DFT results

1. CoIr [P4/mmm]: PW91 average DOS within approximately ±0.4 eV of the Fermi level 1.379 states/eV per atom, spin polarization ratio near the Fermi energy -6.72 %, largest atomic spin magnetic moment 0.947 μB